| Crystal | Space group | Case | Functional | Remark | Result |
|---|---|---|---|---|---|
| NiMnSb2O6 | P2_1/c, No. 14 | - | DFT-PBE | - | calculated density 6.17 g/cm^3; cohesive energy E_c 4.46 eV per atom |
| RbBi3O4Cl2 | Amm2, No. 38 | - | DFT-r2SCAN | - | calculated band gap E_g 2.98 eV |
| CuMn2InSe4 | P4_2/nmc, No. 137 | - | DFT-PBE | - | V/N 27.3 A^3/atom |
| orthorhombic LaYO3 | Pnma | temperature: 200 | Boltzmann equation in PET-MAD, on a structure that the potential relaxed and DFT didn't | - | relative coherence contribution to the lattice thermal conductivity at 200 K (BTE, machine-learned potential) 22 %; τ_4ph⁻¹/τ_tot⁻¹ for heat-carrying phonons at T = 200 K (machine-learned potential, Boltzmann equation) 11 %; Λ_50 at 200 K (phonon BTE, MLIP) 11.0 nm |
| NiFe2VO6 | Pc, No. 7 | - | DFT-r2SCAN | - | heat of formation -1.85 eV per atom |
| K2AgCuF6 | R3, No. 146 | - | DFT-r2SCAN | the magnetic order is undecided | maximum on-site magnetic moment 1.20 Bohr magnetons; spontaneous magnetization 0.15 T; lowest energy among non-FM spin configurations, referenced to FM 0.0 meV per magnetic atom |
| NaAg(NO2)2 | Fdd2, No. 43 | - | DFT-r2SCAN | - | net spin moment 0.00 μ_B/atom |
| Ti2PTe2 | R-3m | - | r2SCAN+D4 | - | V/N 22.3 A^3/atom |